DFT results

Formula & Case & Theory & Remark & Result \\
\hline
bare rutile TiO2(110) & surface O atom (bonded to 2 Ti, and to Hf of the adsorbate; level with the adsorbate-free surface's top heavy atom; one of 2 alike) beside reacted Hf(NMe2)4 (split into C6H18HfN3 (on O and Ti) and C2H6N (on Ti)), coverage 0.87 per nm² & HSE06 ΔSCF on r²SCAN+rVV10 geometries & its lab check passed, but had no case like this; other products may be lower & E_B(O 1s) (adsorbate-free surface E_vac = 0, calibrated to one experimental line) 535.95 eV; oxygen 1s core-electron binding energy shift (ΔCEBE) from the same level in the substrate -0.19 eV \\
hydroxylated (1̄11) surface of monoclinic HfO₂ with 2.3 terminal and 2.3 bridging OH groups per nm² & O atom (bonded to S; accepting an H bond from O) of intact adsorbed SOCl2, coverage 0.76 per nm² & HSE06 ΔSCF on r²SCAN+rVV10 geometries & its lab check passed, but had no case like this; partly dissociated, with a bond stretched by over 18%; at best metastable, as a reacted form is lower & E_B(O 1s) (adsorbate-free surface E_vac = 0, calibrated to one experimental line) 536.77 eV; oxygen 1s core-electron binding energy shift (ΔCEBE) from the same level in the substrate 1.57 eV \\
α-cristobalite SiO2(101) with 4.9 F per nm² & O atom (bonded to C and Al, and to Si of the surface) of intact adsorbed AlMe2(OiPr), coverage 0.61 per nm² & PBEsol ΔSCF on r²SCAN+rVV10 geometries & its lab check passed, but had no case like this & E_B(O 1s) (adsorbate-free surface E_vac = 0, calibrated to one experimental line) 539.56 eV; oxygen 1s core-electron binding energy shift (ΔCEBE) from the same level in the substrate 0.63 eV \\
hydroxylated (0001) surface of hexagonal La₂O₃ with 10.0 OH groups per nm² & surface O atom (bonded to H and 3 La, and to Hf of the adsorbate; donating an H bond to O; 0.1 Å below the adsorbate-free surface's top heavy atom) beside the adsorbed product of the step O-Hf(NMe2)3* + H2O → O-Hf(NMe2)2(OH)* + HNMe2 (earlier: Hf(NMe2)4 binds at O-H and loses NMe2 as HNMe2), coverage 0.83 per nm² & PBEsol ΔSCF on r²SCAN+rVV10 geometries & its lab check passed, but had no case like this; one of several forms of this termination; the surface is metastable, as it has a lower form; the product may have lower forms; a little less sure, as it converged slowly & E_B(O 1s) (adsorbate-free surface E_vac = 0, calibrated to one experimental line) 534.23 eV \\
(2×1)-reconstructed Si(100) surface with one Si–NH₂ and one Si–H per dimer, all Si–NH₂ on the same side of the row & O atom (bonded to 2 Si of the surface; O-surface Si 1.63 to 1.71 Å) of reacted RuO4 (split into ORu (on Si) and 3 × O (on Si)), coverage 0.85 per nm² & r²SCAN ΔSCF on r²SCAN+rVV10 geometries & its lab check passed, but had no case like this; other products may be lower & E_B(O 1s) (adsorbate-free surface E_vac = 0, calibrated to one experimental line) 534.98 eV \\